Simulation summary

At the HSE06 level, orthorhombic Zn2AuPd5Ca8 in Fmm2 (remark: doubtful: it includes the strain energy of another functional's geometry) shows a ΔE_mix vs. Pmm2 Ca4Au3Zn and Pmm2 Ca4Pd3Zn of -10.21 meV per atom. At the HSE06 level, orthorhombic Zn2Au3Pd3Ca8 in Fmm2 (remark: doubtful: it includes the strain energy of another functional's geometry) shows a ΔE_mix vs. Pmm2 Ca4Au3Zn and Pmm2 Ca4Pd3Zn of -9.653 meV per atom.